Cu2O(100) with 5.6 bridging OH/nm² (model of native copper oxide), reaction O-[C3H9Si]* + MoCl5 → O-MoCl4* + [C3H9Si]Cl at a full inhibitor layer of (dimethylamino)trimethylsilane (bound by SiMe3(NMe2) + H* → SiC3H9* + C2H7N; 2.8 per nm²), in-plane cell area 1.43 nm²
functional: optB88-vdW//r²SCAN+rVV10
remark: not checked against measurements
ΔE_rxn (separated reactants → separated products): -1.15 eV

ligand dissociation step Rh(hfac)(CO)(a) → Rh(CO)(a) + hfac(a) at the (111) face of Rh, hfac: hexafluoroacetylacetonate
functional: optB88-vdW//rev-vdW-DF2
remark: this method puts whole depositions too far uphill
reaction energy for separately adsorbed reactants and products: 0.28 eV

α-cristobalite SiO2(101) with 4.9 single silanols per nm², reaction O-H* + Hf(NEtMe)4 → O-Hf(NEtMe)3* + HNEtMe (first ligand exchange), 1.63 nm² cell
functional: rev-vdW-DF2//r²SCAN+rVV10
remark: not checked against measurements; other bonds change too
ΔE_rxn from the separated reactants to the separated products: -2.38 eV
energy of the adsorbed products relative to the separated reactants, before desorption: -2.73 eV
product desorption energy: 0.35 eV

loss of one Cl atom from adsorbed AlCl2 to the surface, forming AlCl* and Cl*, on Al-terminated Al3Ta(110)
functional: RPBE//rev-vdW-DF2
remark: this method puts whole depositions too far uphill
reaction energy for separately adsorbed reactants and products: 0.45 eV

dissociation of adsorbed cyclo[CH2CH2CH2CH2CH2CH2] into cyclo[CH2CH2CH2CH2CH2CH]* and H* on W(110)
functional: optB88-vdW//rev-vdW-DF2
remark: not checked against measurements
reaction energy for separately adsorbed reactants and products: -0.27 eV

fragmentation of surface-bound CH3C into surface-bound CH3 and a carbon adatom on the silicon-terminated (021) face of C49 TiSi2 (axes chosen so that a < c < b)
functional: optB88-vdW//rev-vdW-DF2
remark: not checked against measurements
reaction energy for separately adsorbed reactants and products: -0.43 eV

step SiCH3* + H* → CH4* + Si* on the (0001) facet of Ru
functional: RPBE//rev-vdW-DF2
remark: not checked against measurements
reaction energy for separately adsorbed reactants and products: 0.72 eV

surface reaction Al(CH3)3F* → Al(CH3)3* + F* on the Al-terminated γ-TiAl(110) surface
functional: rev-vdW-DF2
remark: this method puts whole depositions too far uphill
reaction energy for separately adsorbed reactants and products: 0.10 eV